Calculations on ZnCoMn (I4mm, No. 107) with r²SCAN+SOC yield a magnetic anisotropy constant of 0.17 MJ/m³ and a magnetic anisotropy energy of 0.020 meV per magnetic atom.
With r²SCAN+SOC, we obtain for NiCoMo (Imm2, No. 44) a magnetic anisotropy constant of 0.24 MJ/m³ and a magnetic anisotropy energy of 0.055 meV per magnetic atom.
Calculations on GaInCo2Fe2Ti2 (P-4m2, No. 115) with r²SCAN+SOC yield a magnetic anisotropy constant of 0.20 MJ/m³ and a magnetic anisotropy energy of 0.033 meV per magnetic atom.
Calculations on AuPtFe2 (Pmmm, No. 47) with r²SCAN+SOC yield a magnetic anisotropy constant of 3.34 MJ/m³, a magnetic anisotropy energy of 0.60 meV per magnetic atom, a magnetic anisotropy field of 6.2 T, a magnetic hardness parameter of 1.52 and a bound on the energy product of 363 kJ/m³.
With r²SCAN+SOC, we obtain for C12H18MnO14S2 (P-1) a magnetic anisotropy constant of 0.0031 MJ/m³ and a magnetic anisotropy energy of 0.0088 meV per magnetic atom.
With r²SCAN+SOC, we obtain for CrLiCs2H6 (P-3m1, No. 164) a magnetic anisotropy constant of 0.0073 MJ/m³ and a magnetic anisotropy energy of 0.0078 meV per magnetic atom.
Calculations on CuPd6Fe (P4/mmm, No. 123) with r²SCAN+SOC yield a magnetic anisotropy constant of -0.31 MJ/m³ and a magnetic anisotropy energy of -0.22 meV per magnetic atom.
With r²SCAN+SOC, we obtain for RhCo2V (P4/mmm, No. 123) a magnetic anisotropy constant of 0.27 MJ/m³, a magnetic anisotropy energy of 0.027 meV per magnetic atom, a magnetic anisotropy field of 1.5 T, a magnetic hardness parameter of 1.32 and a bound on the energy product of 39 kJ/m³.
With r²SCAN+SOC, we obtain for Zr6Co16Al7 (Fm-3m) a magnetic anisotropy constant of -0.21 MJ/m³ and a magnetic anisotropy energy of -0.032 meV per magnetic atom.
Calculations on GaFe4 (I4/m, No. 87) with r²SCAN+SOC yield a magnetic anisotropy constant of -0.73 MJ/m³ and a magnetic anisotropy energy of -0.069 meV per magnetic atom.
Calculations on Al4Fe3Mn (P4/mmm, No. 123) with r²SCAN+SOC yield a magnetic anisotropy constant of -0.69 MJ/m³ and a magnetic anisotropy energy of -0.11 meV per magnetic atom.
Calculations on PdCo2Zr2 (P4/mbm, No. 127) with r²SCAN+SOC yield a magnetic anisotropy constant of -0.25 MJ/m³ and a magnetic anisotropy energy of -0.061 meV per magnetic atom.